GaBP2 [P3m1]
functional: DFT (LDA)
average volume per atom: 15.5 Å^3/atom